First-principles data

Formula, Symmetry, Functional, Remark, Mixing energy relative to NbW3Te8 and NbMo3Te8 in the Pm structure [meV atom⁻¹]
monoclinic NbMo2WTe8, #6, LDA, doubtful: it includes the strain energy of another functional's geometry, -0.500